First-principles data

rev-vdW-DF2//r²SCAN+rVV10 run on clean (111) surface of copper, reaction HfCp(NMe2)3 → Hf(C5H5)(NMe2)2* + NMe2* (HfCp(NMe2)3 = (cyclopentadienyl)tris(dimethylamido)hafnium) at a full inhibitor layer of butyltrihydroxysilane (bound by Si(nBu)(OH)3 → SiC4H11O3* + ½ H2; 5.4 per nm²), 1.48 nm² supercell (remark: not checked against measurements; a surface atom is drawn up, over an unknown barrier; from a constrained structure, not a true saddle; its electronic state is in doubt; the reference layer relaxed to a lower form) finished: apparent activation energy relative to the separated reactants = 2.95 eV, activation barrier relative to the adsorbed state = 3.43 eV, change in transition-state energy on inhibition, inhibited minus uninhibited, most favourable site on each surface = 3.15 eV
rev-vdW-DF2//r²SCAN+rVV10 run on clean (110) surface of tungsten, reaction Si(OH)(OtBu)3 → Si(OH)(OtBu)2* + OtBu* (Si(OH)(OtBu)3 = tris(tert-butoxy)(hydroxy)silane) at a full inhibitor layer of butanethiol (bound by BuSH → C4H9S* + ½ H2; 6.1 per nm²), less one molecule per cell,, 1.48 nm² supercell (remark: not checked against measurements; a surface atom is drawn up, over an unknown barrier; from a constrained structure, not a true saddle; the reference layer relaxed to a lower form) finished: apparent activation energy relative to the separated reactants = 6.77 eV, activation barrier relative to the adsorbed state = 7.42 eV, change in transition-state energy on inhibition, inhibited minus uninhibited, most favourable site on each surface = 8.25 eV
r²SCAN+rVV10 run on clean (0001) surface of ruthenium, reaction [C9H22NO3Si]* + Ru(tmm)(CO)3 → [C9H22NO3Si]Ru(tmm)(CO)2* + CO (Ru(tmm)(CO)3 = tricarbonyl(trimethylenemethane)ruthenium) at a full inhibitor layer of (3-aminopropyl)triethoxysilane (bound by APTES → SiC9H22NO3* + ½ H2; 1.3 per nm²), 1.57 nm² supercell (remark: not checked against measurements; from a constrained structure, not a true saddle) finished: apparent activation energy relative to the separated reactants = 1.84 eV, activation barrier relative to the adsorbed state = 2.45 eV
r²SCAN+rVV10 run on TiN(100) (clean surface), reaction MoCl5 → MoCl4* + Cl* at a full inhibitor layer of phenylphosphonic acid (bound by PhPO3H2 → PC6H6O3* + ½ H2; 4.5 per nm²), 1.78 nm² supercell (remark: not checked against measurements; the top may be a constrained point on the way into the layer) finished: apparent activation energy relative to the separated reactants = -0.50 eV, change in transition-state energy on inhibition, inhibited minus uninhibited, most favourable site on each surface = 5.13 eV
ωB97M-V//r²SCAN+rVV10 run on a-HfO2 (6.7 OH/nm²), reaction O-[C3H9Si]* + ZrCp(NMe2)3 → O-Zr(C5H5)(NMe2)2* + [C3H9Si]NMe2 (ZrCp(NMe2)3 = (cyclopentadienyl)tris(dimethylamido)zirconium) at a full inhibitor layer of (dimethylamino)trimethylsilane (bound by SiMe3(NMe2) + H* → SiC3H9* + C2H7N; 2.5 per nm²), less one molecule per cell,, 1.19 nm² supercell (remark: not checked against measurements; from a constrained structure, not a true saddle; one patch of a glass that a learned potential made) finished: apparent activation energy relative to the separated reactants = 0.46 eV, activation barrier relative to the adsorbed state = 1.75 eV
optB88-vdW//r²SCAN+rVV10 run on amorphous SiO2 with 4.1 OH per nm², reaction O-[C3H9Si]* + GaCl3 → O-GaCl2* + [C3H9Si]Cl at a full inhibitor layer of (dimethylamino)trimethylsilane (bound by SiMe3(NMe2) + H* → SiC3H9* + C2H7N; 2.8 per nm²), 1.45 nm² cell (remark: not checked against measurements; one patch of a glass that a learned potential made; the slab has a lower form) finished: apparent activation energy relative to the separated reactants = 0.81 eV, activation barrier relative to the adsorbed state = 1.55 eV, energy change of reaction from isolated reactants to adsorbed products = 0.00 eV, ΔE, separated reactants → separated products = 0.20 eV